Task: estimate the r2SCAN+rVV10//rev-vdW-DF2 result for TiH(NH)F(ads) → TiHF(ads) + NH(ads) on mixed-terminated (N/Ti) TiN(100) (remark: this method puts whole depositions too far uphill).
Answer: reaction energy (each species adsorbed separately) 2.12 eV

Q: What does optB88-vdW//rev-vdW-DF2 give for the reaction SiF4* → SiF3* + F* on Mo(111) (remark: not checked against measurements)?
A: The reaction energy (each species adsorbed separately) is -1.47 eV.